Computed values

| crystal | space group | case | method | mixing enthalpy ΔH_mix [meV atom⁻¹] | regular-solution coefficient of the mixing energy [eV per shared site] | ρ_calc [g/cc] | excess volume relative to Vegard's law [%] |
|---|---|---|---|---|---|---|---|
| Cu₂ZnGe₀.₂₅Sn₀.₇₅S₄ | No. 121 | random-alloy phase | DFT (r2SCAN) | 2.2 | 0.095 | 4.56 | 0.0 |